Calculated properties

We ran r2SCAN meta-GGA on the Sn$_{i}$ defect in N$_2$TaTi [No. 141] (alloy with ordered site occupancies) (remark: not checked against measurements; it pushes an atom of N off its site) and found that its solution energy of Sn relative to bulk Sn is 12.77 eV.
We ran PBE0-D3(BJ) on r²SCAN+rVV10 geometries on one He atom in Y$_2$O$_3$ glass (guest in the most stable position of one cell, its centre 1.78 Å from the nearest atom of the empty glass, nearest guest–host pair He–O at 2.42 Å) (remark: not checked against measurements; a learned potential made the glass; bonds of the glass change; counted from a lower form of the glass) and found that its binding energy of the dissolved species in the host (free gas as zero, negative if bound) is 0.21 eV.
When interstitial C in PtAl2 [Fm-3m] (most stable site, C taken from CH4 with release of H2) is calculated with RPBE on rescaled r²SCAN geometries (remark: not checked against measurements; the lowest interstitial has a host atom off its site, which may take a high barrier to reach; in the undisturbed crystal it would dissolve less, bind to vacancies more strongly and perhaps move faster), the solution energy without ZPE correction is 3.73 eV and the energy of solution corrected for zero-point vibrations using r2SCAN frequencies is 3.16 eV.
We ran r²SCAN+rVV10 on rescaled r²SCAN geometries on chlorine trapped by the titanium vacancy in AlCTi$_2$ [No. 194] (Cl with 3 Ti neighbors, one Al vacates its site to form the antisite Al_Ti, incl. vacancy formation, μ_Cl from Cl$_2$(g), μ_Ti from pure Ti) (remark: not checked against measurements) and found that its solution energy without ZPE correction is 1.48 eV and its energy of solution corrected for zero-point vibrations using r2SCAN frequencies is 1.50 eV.